formula	case	method	remark	Gibbs energy change under standard-state conditions at 25 °C [kJ mol⁻¹]
aqueous conversion of [CdBr(H2O)5]⁺ (octahedral, singlet) to [CdBr(H2O)6]⁺ (pentagonal bipyramidal, singlet)	balanced by liquid water	ωB97M-V/SMD//B3LYP-D4 with 12 explicit outer waters and a learned potential's vibrations	not checked against measurements; unsure by about 10 kJ/mol	26.0
the aqueous conversion of [Fe(C3H4N2)2(OH)(H2O)3]²⁺ (octahedral, sextet, ligand bound by 2 ring N, protonated at ring N ×2) to [Fe(C3H4N2)2(OH)(H2O)2]²⁺ (trigonal bipyramidal, sextet, ligand bound by 2 ring N, protonated at ring N ×2)	balanced by liquid water; ligand, in any protonation state: pyrazole	r2SCAN-D4/SMD//B3LYP-D4 with no outer waters	not checked against measurements	22.4